DFT results

CoFCl (P2_1/m, No. 11), free-standing 2D crystal, 2 layers thick | mTASK (remark: doubtful) | mean electron mass: 8.52 electron masses